Simulation summary

According to DFT-r2SCAN, Ti6NiRh (I4/mmm) has an electric field gradient Vzz at Ni of -2.34 ×10²¹ V/m², a η of the EFG at Ni of 0.00, a Ni quadrupolar coupling constant CQ (absolute value) of 9.15 MHz, a highest ν_NQR(Ni) of 4.58 MHz, an electric field gradient Vzz at Rh of -5.65 ×10²¹ V/m² and a η of the EFG at Rh of 0.00. According to DFT-r2SCAN, GaLaO3 (Pm-3m) has an electric field gradient Vzz at La of 0.00 ×10²¹ V/m², an electric field gradient Vzz at Ga of 0.00 ×10²¹ V/m², an electric field gradient Vzz at O of 4.04 ×10²¹ V/m², a η of the EFG at O of 0.00, an O quadrupolar coupling constant CQ (absolute value) of 2.50 MHz and a highest ν_NQR(O) of 0.750 MHz. At the DFT-r2SCAN level, Ag3AsS3 (C2/c) shows an electric field gradient Vzz at As of -17.6 ×10²¹ V/m², a η of the EFG at As of 0.07, an As quadrupolar coupling constant CQ (absolute value) of 132 MHz and a highest ν_NQR(As) of 66.2 MHz. According to DFT-r2SCAN, ordered Ba0.5Ca0.5AuZn (P-3m1) has an electric field gradient Vzz at Ba of -9.36 ×10²¹ V/m², a η of the EFG at Ba of 0.00, a Ba quadrupolar coupling constant CQ (absolute value) of 53.4 MHz, a highest ν_NQR(Ba) of 26.7 MHz, an electric field gradient Vzz at Zn of 6.89 ×10²¹ V/m² and a η of the EFG at Zn of 0.00. According to DFT-r2SCAN, Cs2Zn2Si8O19 (C2) has an electric field gradient Vzz at Cs of 4.84 ×10²¹ V/m², a η of the EFG at Cs of 0.31, a Cs quadrupolar coupling constant CQ (absolute value) of 0.401 MHz, a highest ν_NQR(Cs) of 0.085 MHz, an electric field gradient Vzz at Zn of -5.13 ×10²¹ V/m² and a η of the EFG at Zn of 0.73. At the r²SCAN+U level, BiCoFeO5 (Pbam) shows an electric field gradient Vzz at Bi of -12.4 ×10²¹ V/m², a η of the EFG at Bi of 0.17, a Bi quadrupolar coupling constant CQ (absolute value) of 126 MHz, a highest ν_NQR(Bi) of 21.0 MHz, an electric field gradient Vzz at Co of -0.69 ×10²¹ V/m² and a η of the EFG at Co of 0.39. According to DFT-r2SCAN, Y2ZrS5 (Pnma) has an electric field gradient Vzz at Y of 3.58 ×10²¹ V/m², a η of the EFG at Y of 0.80, an electric field gradient Vzz at Zr of 4.31 ×10²¹ V/m², a η of the EFG at Zr of 0.97, a Zr quadrupolar coupling constant CQ (absolute value) of 18.3 MHz and a highest ν_NQR(Zr) of 4.88 MHz. At the r²SCAN+rVV10 level, Ba2RhN (P4/mmm) shows an electric field gradient Vzz at N of -3.62 ×10²¹ V/m², a η of the EFG at N of 0.00, a N quadrupolar coupling constant CQ (absolute value) of 1.79 MHz and a highest ν_NQR(N) of 1.34 MHz. According to DFT-r2SCAN, Pt3Tc (I4/mmm) has an electric field gradient Vzz at Tc of 2.70 ×10²¹ V/m², a η of the EFG at Tc of 0.23, a Tc quadrupolar coupling constant CQ (absolute value) of 8.41 MHz and a highest ν_NQR(Tc) of 1.40 MHz. At the DFT-r2SCAN level, Zr3RhS6 (R-3) shows an electric field gradient Vzz at Rh of 2.01 ×10²¹ V/m², a η of the EFG at Rh of 0.00, an electric field gradient Vzz at S of 5.71 ×10²¹ V/m², a η of the EFG at S of 0.40, a S quadrupolar coupling constant CQ (absolute value) of 9.57 MHz and a highest ν_NQR(S) of 4.91 MHz. According to r²SCAN+rVV10, Na2CaSnAs2 (Pmc21) has an electric field gradient Vzz at Ca of 2.53 ×10²¹ V/m², a η of the EFG at Ca of 0.23, a Ca quadrupolar coupling constant CQ (absolute value) of 2.49 MHz, a highest ν_NQR(Ca) of 0.532 MHz, an electric field gradient Vzz at Sn of -14.1 ×10²¹ V/m² and a η of the EFG at Sn of 0.32. At the r²SCAN+U level, VNa3P3O9N (P213) shows an electric field gradient Vzz at V of 8.41 ×10²¹ V/m², a η of the EFG at V of 0.00, a V quadrupolar coupling constant CQ (absolute value) of 10.6 MHz, a highest ν_NQR(V) of 2.27 MHz, an electric field gradient Vzz at P of 4.19 ×10²¹ V/m² and a η of the EFG at P of 0.73.